Calculated properties

monoclinic HfO2 [P21/c], Nb on Hf's site next to Sn on Hf's site, charge -2, spin 1/2, about C1 symmetry, nucleus: O with 1 Nb at 2.04 Å and 2 Hf at 2.07 to 2.13 Å, 2.04 Å from the atom with the most spin by hybrid DFT (HSE06) → principal ¹⁷O hyperfine value (smallest in size) -4.77 MHz, principal ¹⁷O hyperfine value (middle in size) 6.52 MHz, principal ¹⁷O hyperfine value (largest in size) 8.23 MHz, core-polarization part of the isotropic ¹⁷O hyperfine coupling 1.46 MHz
sapphire (aluminium oxide), W interstitial (W_i), charge +2, spin 1, about S6 symmetry, nucleus: O with 4 Al at 1.86 to 2.00 Å, 3.3 Å from the atom with the most spin, mean of 6 alike by hybrid DFT (HSE06) → principal ¹⁷O hyperfine value (smallest in size) 0.01 MHz, principal ¹⁷O hyperfine value (middle in size) 0.56 MHz, principal ¹⁷O hyperfine value (largest in size) 0.79 MHz, core-polarization part of the isotropic ¹⁷O hyperfine coupling 0.01 MHz
ordered Hf0.5Zr0.5O2 [Pc, #7], complex of F replacing O and Ga replacing Hf (F_O–Ga_Hf), polar orthorhombic phase, Hf and Zr in alternate (001) planes, charge +1, spin 1/2, on the O site with 2 Hf and 1 Zr at a mean 2.11 Å, about C1 symmetry, nucleus: O with 1 Ga at 1.95 Å and 2 Zr at 2.05 to 2.20 Å, 2.76 Å from the atom with the most spin by hybrid DFT (HSE06) (remark: a lower, rearranged state exists) → principal ¹⁷O hyperfine value (smallest in size) 0.54 MHz, principal ¹⁷O hyperfine value (middle in size) 0.88 MHz, principal ¹⁷O hyperfine value (largest in size) -13.8 MHz, core-polarization part of the isotropic ¹⁷O hyperfine coupling 3.75 MHz
monoclinic ZrO2 [P21/c], Mg on Zr's site next to Nb on Zr's site, charge -2, spin 1/2, about C1 symmetry, nucleus: O with 3 Zr at 2.13 to 2.27 Å and 1 Nb at 2.19 Å, 2.19 Å from the atom with the most spin by hybrid DFT (HSE06) → principal ¹⁷O hyperfine value (smallest in size) 3.21 MHz, principal ¹⁷O hyperfine value (middle in size) 4.56 MHz, principal ¹⁷O hyperfine value (largest in size) -5.31 MHz, core-polarization part of the isotropic ¹⁷O hyperfine coupling 1.09 MHz
cubic yttrium(III) oxide, Cu replacing Y (Cu_Y), charge -1, spin 1/2, on the Y site with 6 O at a mean 2.28 Å, about C1 symmetry, nucleus: O with 1 Cu at 2.13 Å and 3 Y at 2.24 to 2.34 Å, 2.13 Å from the atom with the most spin by hybrid DFT (HSE06) → principal ¹⁷O hyperfine value (smallest in size) -20.3 MHz, principal ¹⁷O hyperfine value (middle in size) -20.5 MHz, principal ¹⁷O hyperfine value (largest in size) -60.6 MHz, core-polarization part of the isotropic ¹⁷O hyperfine coupling 10.7 MHz
B1 magnesia, Co replacing Mg (Co_Mg), charge -1, spin 1, about Oh symmetry, nucleus: O with 5 Mg at 2.01 to 2.08 Å and 1 Co at 2.21 Å, 2.21 Å from the atom with the most spin, mean of 6 alike by hybrid DFT (HSE06) → principal ¹⁷O hyperfine value (smallest in size) -12.6 MHz, principal ¹⁷O hyperfine value (middle in size) -12.6 MHz, principal ¹⁷O hyperfine value (largest in size) -20.2 MHz, core-polarization part of the isotropic ¹⁷O hyperfine coupling 0.96 MHz
zircon-type hafnium orthosilicate, complex of Si on the Hf site and an O vacancy (Si_Hf–V_O), charge -1, spin 1/2, about C1 symmetry, nucleus: O with 2 Si at 1.65 to 1.75 Å and 1 Hf at 2.35 Å, 1.75 Å from the atom with the most spin by hybrid DFT (HSE06) → principal ¹⁷O hyperfine value (smallest in size) -68.5 MHz, principal ¹⁷O hyperfine value (middle in size) -68.8 MHz, principal ¹⁷O hyperfine value (largest in size) -92.4 MHz, core-polarization part of the isotropic ¹⁷O hyperfine coupling 4.97 MHz
tetragonal rutile stannic oxide, vanadium replacing Sn, charge 0, spin 1/2, about D2h symmetry, nucleus: O with 3 Sn at 2.05 to 2.07 Å, 3.8 Å from the atom with the most spin, mean of 4 alike by hybrid DFT (HSE06) → principal ¹⁷O hyperfine value (smallest in size) -2.18 MHz, principal ¹⁷O hyperfine value (middle in size) -2.42 MHz, principal ¹⁷O hyperfine value (largest in size) -3.84 MHz, core-polarization part of the isotropic ¹⁷O hyperfine coupling 0.29 MHz
rutile GeO2 [P42/mnm], Mo on Ge's site, charge +1, spin 1/2, about D2h symmetry, nucleus: O with 2 Ge at 1.91 to 1.92 Å and 1 Mo at 1.92 Å, 1.92 Å from the atom with the most spin, mean of 2 alike by hybrid DFT (HSE06) → principal ¹⁷O hyperfine value (smallest in size) 0.78 MHz, principal ¹⁷O hyperfine value (middle in size) 2.04 MHz, principal ¹⁷O hyperfine value (largest in size) 5.32 MHz, core-polarization part of the isotropic ¹⁷O hyperfine coupling -2.09 MHz
rutile titania [P4_2/mnm, #136], Os replacing Ti (Os_Ti), charge -1, spin 1/2, about C2h symmetry, nucleus: O with 3 Ti at 1.95 to 1.96 Å, 4.09 Å from the atom with the most spin, mean of 4 alike by hybrid DFT (HSE06) → principal ¹⁷O hyperfine value (smallest in size) 0.14 MHz, principal ¹⁷O hyperfine value (middle in size) 0.17 MHz, principal ¹⁷O hyperfine value (largest in size) -0.94 MHz, core-polarization part of the isotropic ¹⁷O hyperfine coupling 0.16 MHz
β-gallia [C2/m, #12], complex of Zn replacing Ga and Zn replacing Ga (Zn_Ga–Zn_Ga), charge -1, spin 1/2, on the Ga site with 4 O at a mean 1.84 Å and the Ga site with 4 O at a mean 1.84 Å, about Cs symmetry, nucleus: O with 3 Ga at 1.85 to 1.99 Å, 2.55 Å from the atom with the most spin by hybrid DFT (HSE06) → principal ¹⁷O hyperfine value (smallest in size) -8.19 MHz, principal ¹⁷O hyperfine value (middle in size) -8.23 MHz, principal ¹⁷O hyperfine value (largest in size) -58.7 MHz, core-polarization part of the isotropic ¹⁷O hyperfine coupling 14.1 MHz
ZrSiO4 (zirconium orthosilicate) [I4_1/amd, #141], complex of La replacing Zr and Y replacing Zr (La_Zr–Y_Zr), charge 0, spin 1, about C1 symmetry, nucleus: O with 1 Si at 1.60 Å, 1 Y at 2.29 Å and 1 La at 2.40 Å, 5.61 Å from the atom with the most spin by hybrid DFT (HSE06) (remark: the defect's images may have set the spin's place) → principal ¹⁷O hyperfine value (smallest in size) 19.9 MHz, principal ¹⁷O hyperfine value (middle in size) 20.4 MHz, principal ¹⁷O hyperfine value (largest in size) -68.3 MHz, core-polarization part of the isotropic ¹⁷O hyperfine coupling 25.0 MHz
hexagonal lanthanum(III) oxide, Mn replacing La (Mn_La), charge +1, spin 3/2, about Cs symmetry, nucleus: O with 1 Mn at 1.79 Å and 3 La at 2.55 to 2.70 Å, 1.79 Å from the atom with the most spin, mean of 2 alike by hybrid DFT (HSE06) (remark: this charge is never the stable one) → principal ¹⁷O hyperfine value (smallest in size) 10.1 MHz, principal ¹⁷O hyperfine value (middle in size) -10.3 MHz, principal ¹⁷O hyperfine value (largest in size) -14.0 MHz, core-polarization part of the isotropic ¹⁷O hyperfine coupling 1.77 MHz
α-quartz silicon dioxide, complex of B replacing Si and the Na interstitial (B_Si–Na_i), charge -1, spin 1/2, about C1 symmetry, nucleus: O with 2 Si at 1.62 to 1.63 Å, 3.26 Å from the atom with the most spin by hybrid DFT (HSE06) (remark: this charge is never the stable one) → principal ¹⁷O hyperfine value (smallest in size) -17.1 MHz, principal ¹⁷O hyperfine value (middle in size) -17.2 MHz, principal ¹⁷O hyperfine value (largest in size) -25.2 MHz, core-polarization part of the isotropic ¹⁷O hyperfine coupling 1.58 MHz